{"formula": "amorphous InGaZnO4 with a low mass density of 5.53 g cm⁻³", "case": "Ga atom (bonded to 4 O; 3.55 Å from the defect) at an O vacancy (charge 0; the missing O was bonded to 2 In and 2 Zn; nearest metals In at 1.6 Å, In at 1.9 Å, Zn at 2.4 Å, Zn at 3.1 Å and Ga at 3.6 Å)", "xc": "DFT-r2SCAN", "remark": "not checked against measurements; a learned potential made the glass; with the core hole its sign may differ", "initial-state Ga 1s binding-energy shift (relative to its element's mean in the defect-free film) [eV]": 0.52, "initial-state Ga 1s binding-energy shift (relative to the same atom without the defect) [eV]": -0.01}
{"formula": "amorphous phase of In-Ga-Zn-O with 1:3:2 cation stoichiometry", "case": "Ga atom (neighbours O at 1.86, 1.87, 1.91, 1.92 and 2.10 Å; nearest metal Ga at 2.80 Å; 2.49 Å from the defect) at interstitial H (charge +1; as a hydroxyl; nearest metals Ga at 2.5 Å, In at 2.6 Å, Zn at 2.7 Å, Ga at 2.9 Å and Ga at 3.3 Å)", "xc": "DFT-r2SCAN", "remark": "not checked against measurements; a learned potential made the glass; without the cell's charged background, about 0.2 eV higher per unit of positive charge; with the core hole its sign may differ", "initial-state Ga 1s binding-energy shift (relative to its element's mean in the defect-free film) [eV]": -0.06, "initial-state Ga 1s binding-energy shift (relative to the same atom without the defect) [eV]": 0.46}
{"formula": "amorphous phase of In-Ga-Zn-O with 2:1:3 cation stoichiometry", "case": "Ga atom (bonded to 4 O; 3.89 Å from the defect) at an O vacancy (charge +2; the missing O was bonded to 2 In, 1 Ga and 1 Zn; nearest metals In at 2.2 Å, Ga at 2.3 Å, In at 2.3 Å, Zn at 2.9 Å and Zn at 3.4 Å)", "xc": "DFT-r2SCAN", "remark": "not checked against measurements; a learned potential made the glass; includes a lasting rearrangement of the glass; without the cell's charged background, about 0.2 eV higher per unit of positive charge; with the core hole its sign may differ", "initial-state Ga 1s binding-energy shift (relative to its element's mean in the defect-free film) [eV]": -0.05, "initial-state Ga 1s binding-energy shift (relative to the same atom without the defect) [eV]": 0.13}
{"formula": "amorphous phase of In-Ga-Zn-O with 1:2:1 cation stoichiometry", "case": "Ga atom (bonded to 4 O; 3.46 Å from the defect) at interstitial H (charge -1; as H on metal; nearest metals Zn at 1.7 Å, Ga at 1.9 Å, Zn at 2.6 Å, Ga at 2.9 Å and In at 3.0 Å)", "xc": "DFT-r2SCAN", "remark": "not checked against measurements; a learned potential made the glass; usually not the lowest form at this charge; includes a lasting rearrangement of the glass; without the cell's charged background, about 0.2 eV higher per unit of positive charge; with the core hole its sign may differ", "initial-state Ga 1s binding-energy shift (relative to its element's mean in the defect-free film) [eV]": -0.07, "initial-state Ga 1s binding-energy shift (relative to the same atom without the defect) [eV]": -0.02}
{"formula": "amorphous form of Ga2O3", "case": "Ga atom (bonded to 5 O; 3.86 Å from the defect) at interstitial H (charge +1; as a hydroxyl; nearest metals Ga at 2.3 Å, Ga at 2.4 Å, Ga at 2.4 Å, Ga at 2.8 Å and Ga at 3.0 Å)", "xc": "DFT-r2SCAN", "remark": "not checked against measurements; a learned potential made the glass; without the cell's charged background, about 0.2 eV higher per unit of positive charge; with the core hole its sign may differ", "initial-state Ga 1s binding-energy shift (relative to its element's mean in the defect-free film) [eV]": 0.28, "initial-state Ga 1s binding-energy shift (relative to the same atom without the defect) [eV]": 0.08}
{"formula": "In-Ga-O in the amorphous phase (In:Ga at. ratio 1:5)", "case": "Ga atom (bonded to 4 O; 2.43 Å from the defect) at an O vacancy holding two H (charge +2; as one H on metal and a hydroxyl; the missing O was bonded to 1 In and 3 Ga; nearest metals Ga at 1.9 Å, Ga at 2.2 Å, Ga at 2.3 Å, In at 2.5 Å and Ga at 3.6 Å)", "xc": "DFT-r2SCAN", "remark": "not checked against measurements; a learned potential made the glass; without the cell's charged background, about 0.2 eV higher per unit of positive charge; with the core hole its sign may differ", "initial-state Ga 1s binding-energy shift (relative to its element's mean in the defect-free film) [eV]": 0.22, "initial-state Ga 1s binding-energy shift (relative to the same atom without the defect) [eV]": 0.17}
{"formula": "Ga-Zn-O in the amorphous phase (Ga:Zn at. ratio 5:1)", "case": "Ga atom (bonded to 4 O; 3.87 Å from the defect) (the lower in shift of 2 such) at an O vacancy holding one H (charge -1; as H on metal; the missing O was bonded to 3 Ga; nearest metals Ga at 1.6 Å, Ga at 1.8 Å, Ga at 2.1 Å, Ga at 3.4 Å and Ga at 3.4 Å)", "xc": "DFT-r2SCAN", "remark": "not checked against measurements; a learned potential made the glass; metals trap two of the electrons, and in HSE06 such forms are almost never as stable as charge +1; without the cell's charged background, about 0.2 eV higher per unit of positive charge; with the core hole its sign may differ", "initial-state Ga 1s binding-energy shift (relative to its element's mean in the defect-free film) [eV]": -0.83, "initial-state Ga 1s binding-energy shift (relative to the same atom without the defect) [eV]": 0.01}
{"formula": "amorphous phase of In-Ga-Zn-O with 1:3:6 cation stoichiometry", "case": "Ga atom (bonded to 5 O; to 4 O without the defect; 3.20 Å from the defect) at an O vacancy (charge 0; the missing O was bonded to 1 Ga and 3 Zn; nearest metals Zn at 1.5 Å, Zn at 1.6 Å, Zn at 1.9 Å, Ga at 2.6 Å and Zn at 3.1 Å)", "xc": "DFT-r2SCAN", "remark": "not checked against measurements; a learned potential made the glass; includes a lasting rearrangement of the glass; with the core hole its sign may differ", "initial-state Ga 1s binding-energy shift (relative to its element's mean in the defect-free film) [eV]": 0.40, "initial-state Ga 1s binding-energy shift (relative to the same atom without the defect) [eV]": 0.14}
{"formula": "amorphous phase of In-Ga-Zn-O with 4:2:3 cation stoichiometry", "case": "Ga atom (bonded to 5 O; 3.59 Å from the defect) at an O vacancy (charge 0; the missing O was bonded to 2 In and 1 Ga; nearest metals Ga at 1.4 Å, In at 1.8 Å, In at 2.3 Å, Zn at 2.7 Å and Zn at 3.4 Å)", "xc": "DFT-r2SCAN", "remark": "not checked against measurements; a learned potential made the glass; with the core hole its sign may differ", "initial-state Ga 1s binding-energy shift (relative to its element's mean in the defect-free film) [eV]": 0.14, "initial-state Ga 1s binding-energy shift (relative to the same atom without the defect) [eV]": -0.17}
{"formula": "amorphous phase of In-Ga-Zn-O with 2:3:1 cation stoichiometry", "case": "Ga atom (neighbours O at 1.82, 1.83 and 1.88 Å; H at 1.54 Å; nearest metal Ga at 2.95 Å; 1.54 Å from the defect) at an O vacancy holding one H (charge -1; as H on metal; the missing O was bonded to 1 In and 2 Ga; nearest metals Ga at 1.8 Å, Ga at 1.8 Å, In at 2.1 Å, Ga at 3.6 Å and Ga at 3.6 Å)", "xc": "DFT-r2SCAN", "remark": "not checked against measurements; a learned potential made the glass; it may ionize in a larger cell; metals trap two of the electrons, and in HSE06 such forms are almost never as stable as charge +1; without the cell's charged background, about 0.2 eV higher per unit of positive charge; with the core hole its sign may differ", "initial-state Ga 1s binding-energy shift (relative to its element's mean in the defect-free film) [eV]": -0.24, "initial-state Ga 1s binding-energy shift (relative to the same atom without the defect) [eV]": -0.15}